Bi4Au3Lu3 (space group I-43d), temperature: 300, bands: hse06, carriers: holes, doping: 19 by AMSET without the carriers' screening of phonons (r²SCAN's bands fitted to HSE06's, with spin-orbit coupling) → hole mobility at room temperature (AMSET) 142 cm2/V·s, second-best-axis μ_p at room temperature computed with AMSET 142 cm2/V·s, relative contribution of polar optical phonons to hole scattering in the pure crystal at room temperature 87 %, 1/τ_POP (holes, pure crystal, 300 K) 16.4 per ps, AMSET carrier mobility at a p-type doping level of 10¹⁹ cm⁻³ and T = 300 K 107 cm2/V·s, hole conductivity σ_p from AMSET (10¹⁹ holes/cm³, 300 K) 171 S/cm
Bi3TeSe6 (space group P21/m) by r²SCAN+rVV10 → calculated energy gap 0.00 eV
Sc5O6 (space group C2/m) by r²SCAN, for the best-conducting or the mean polarisation → energy of the lowest-lying plasmon mode for the most conducting or the mean polarization 2.93 eV
Sc4SbSeBr4 (space group P3m1), (0001) surface plane by r²SCAN → surface energy 0.03 J m⁻²
In2Pt2Sc (space group P63/mmc), element: Sc by r²SCAN, harmonic → 1D u_rms(Sc) at 298 K (r2SCAN) 0.116 Å
VOF2 (space group Cmcm) by r²SCAN+U+rVV10 → heat of formation -2.77 eV per atom
TaNaO3 (space group R3c) by r²SCAN+rVV10 → calculated direct band gap 3.42 eV; vs observed: TaNaO3 (orthorhombic perovskite, Pnma): band gap 4.0 eV
BiIn4Te2 (space group I41/amd) by r²SCAN+rVV10 → hyperbolic bandwidth 0.00 eV, CIELAB chroma C*_ab 4, L* colour parameter 80, red–green coordinate a* -2, b* 3, lowest principal plasma energy 3.46 eV
CuLiSb2Te4 (space group R3m), (10-14) surface plane by r²SCAN → surface energy 0.24 J m⁻²
MoVTi2C4 (space group P63/mmc), (10-12) surface plane by r²SCAN → surface energy 2.81 J m⁻²
LiCuMgGeTe4 (space group I-4) by r²SCAN → volume per atom 29.8 Å³/atom
SnMgP2 (space group P-4m2), (112) surface plane by r²SCAN → ionization potential (IP) 5.54 eV